Computed values

With r²SCAN, we obtain for the (11-20) surface of CsRhSe2 (R3m) (7.8 Å film) an EA of 2.55 eV.

Calculations on AlB₅N₆(100) surface (C2) (7.9 Å thick) with GGA-PBEsol yield an EA of 4.80 eV.